r2SCAN+rVV10 predicts that the (10-1) surface of Na2Hf3Te6 (space group C2/m) has a surface energy of 0.4 J/m2. DFT-r2SCAN predicts that AlY (space group Pm-3m) has a formation energy of -0.4 eV/atom. DFT-r2SCAN predicts that Zn2MgS3 (space group Fdd2) has a net magnetic moment of 0.0 μB/atom. r2SCAN+U predicts that VMnO4 (space group Cmcm) has a computed band gap of 1.2 eV. DFT-r2SCAN gives TiTa44B90 (space group C2/m) a computed band gap of 0.0 eV. DFT-r2SCAN gives Cr5B3 (space group I4/mcm) a shear modulus of 216 GPa and a Young's modulus of 526 GPa. DFT-r2SCAN predicts that MoTiN2 (space group P4/mmm) has a formation energy of -1.0 eV/atom. RPBE gives Al9Co8Ti13 (10-11) (space group R3m) an adsorption energy of H by RPBE of -0.863 eV.